Calculated properties

Q: What does DFT-PBEsol give for the band of the antisymmetric Al-C stretch of CH3 bonded to Al (one mode per cell) at the reacting site after the step Si-H* + AlMe3 → Si-AlMe2* + CH4 on H/Si(100)-(2×1) at 1 ML coverage (one H on each dimerized Si) (simulation cell of 1.2 nm²) (remark: not checked against measurements; the product may have lower forms; rough, from few k-points)?
A: The absolute IR intensity A per cell (E ∥ surface, both directions summed) is 100 km/mol.

Task: estimate the rev-vdW-DF2 result for the band of the symmetric N-H stretch of weakly hydrogen-bonded NH2 bonded to Si (2 modes per cell) at the reacting site after the step N-H* + Mo(NtBu)2(NMe2)2 → N-Mo(NtBu)2(NMe2)* + HNMe2 on β-phase Si3N4 (0001) surface with areal densities of 6.0 NH2/nm² and 6.0 NH/nm² (simulation cell of 1.5 nm²) (remark: not checked against measurements; the product may have lower forms).
Answer: IR band intensity per simulation cell (electric field along the surface normal) 20 km/mol

Task: estimate the DFT-PBEsol result for the band of the Si-O stretch of OH bonded to Si (the higher in wavenumber of 2 such; one mode per cell) at the reacting site before the step Al-O-H* + Hf(NMe2)4 → Al-O-Hf(NMe2)3* + HNMe2 (earlier: AlMe3 monomer binds at O-H and loses Me as CH4, then H2O replaces the grafted group's Me with OH, releasing CH4 (twice)) on α-cristobalite SiO2(101) with 4.9 single silanols per nm² (1.6 nm² cell) (remark: not checked against measurements).
Answer: IR band intensity per simulation cell (electric field along the surface normal) 32 km/mol

Q: What does DFT-PBEsol give for the band of the bend of NH bonded to three Al (the 3rd highest in wavenumber of 3 such; 2 modes per cell) at the reacting site after the step O-H* + MoO2Cl2 → O-MoO2Cl* + HCl on OH/H-terminated AlN(10-10) (one OH on each surface Al, one H on each surface N) (simulation cell of 0.9 nm²) (remark: not checked against measurements; the product may have lower forms; rough, from few k-points)?
A: The absolute IR intensity A per cell (E ∥ surface, both directions summed) is 420 km/mol.

Task: estimate the DFT-PBEsol result for the band of the antisymmetric C-H stretch of CH3 bonded to N (the 2nd highest in wavenumber of 3 such; 7 modes per cell) at the reacting site after the step Ta(NMe2)5 → Ta(NMe2)4* + NMe2* on bare Ru(0001) surface (simulation cell of 1.0 nm²) (remark: not checked against measurements; another conformer than in r2SCAN+rVV10; the product may have lower forms).
Answer: IR band intensity per simulation cell (electric field along the surface normal) 41 km/mol

Q: What does r2SCAN+rVV10 give for the band of the C-H stretch of CH bonded to two C and Ru (5 modes per cell) at the reacting site after the step O-H* + RuCp2 → O-Ru(C5H5)* + CpH on hydroxylated α-Al2O3(0001), with 15.3 bridging OH per nm² (1.4 nm² cell) (remark: not checked against measurements; the product may have lower forms)?
A: The IR band intensity per simulation cell (electric field along the surface normal) is 4.7 km/mol.

Q: What does DFT-PBEsol give for the band of the symmetric Hf-F stretch of F bonded to two Hf (mixed with the Hf-F stretch of F bonded to Hf and Mo; one mode per cell) at the reacting site after the step MoF6 → MoF5* + F* on bare monoclinic HfO2(-111) (1.3 nm² cell) (remark: not checked against measurements; other bonds also changed, which the equation doesn't show; the product may have lower forms; less sure, as it couples to atoms that were held; rough, from few k-points)?
A: The absolute IR intensity A per cell (E ∥ surface, both directions summed) is 110 km/mol.

Task: estimate the rev-vdW-DF2 result for the band of the in-plane vibration of H bonded to three Rh (the lower in wavenumber of 2 such; one mode per cell) at the reacting site before the step OMe* + H* → MeOH (earlier: MeOH dissociates at a bond to H) on bare Rh(111) surface (simulation cell of 1.0 nm²) (remark: not checked against measurements).
Answer: IR band intensity per simulation cell (electric field along the surface normal) 0.1 km/mol

Q: What does rev-vdW-DF2 give for the band of the symmetric C-H stretch of CH3 bonded to three Mo (one mode per cell) at the reacting site before the step Me* + H* → CH4 (earlier: CH4 dissociates at a bond to H) on bare Mo(110) surface (simulation cell of 1.1 nm²) (remark: not checked against measurements)?
A: The IR band intensity per simulation cell (electric field along the surface normal) is 0.2 km/mol.

Q: What does r2SCAN+rVV10 give for the band of the antisymmetric C-H stretch of CH3 bonded to N (the lower in wavenumber of 2 such; 2 modes per cell) at the reacting site after the step Hf(NMe2)4 → Hf(NMe2)3* + NMe2* on clean (100) face of germanium with p(2×2)-ordered buckled dimers (simulation cell of 1.3 nm²) (remark: not checked against measurements; the product may have lower forms)?
A: The IR band intensity per simulation cell (electric field along the surface normal) is 7.7 km/mol.

Task: estimate the DFT-PBEsol result for the band of the symmetric N-H stretch of weakly hydrogen-bonded NH2 bonded to Ga (4 modes per cell) at the reacting site before the step N-H* + HfCl4 → N-HfCl3* + HCl on GaN(10-10), with one NH2 on each top Ga and one H on each top N (1.0 nm² cell) (remark: not checked against measurements).
Answer: IR band intensity per simulation cell (electric field along the surface normal) 0.1 km/mol

Q: What does rev-vdW-DF2 give for the band of the Al-O stretch of O bonded to Al and two Zn (one mode per cell) at the reacting site after the step O-AlCl2* + H2O → O-AlCl(OH)* + HCl (earlier: AlCl3 monomer binds at O-H and loses Cl as HCl) on amorphous InGaZnO4 with a surface OH density of 6.9 nm⁻² (simulation cell of 1.2 nm²) (remark: not checked against measurements; one small patch, and a learned potential made the glass; the product may have lower forms)?
A: The IR band intensity per simulation cell (electric field along the surface normal) is 170 km/mol.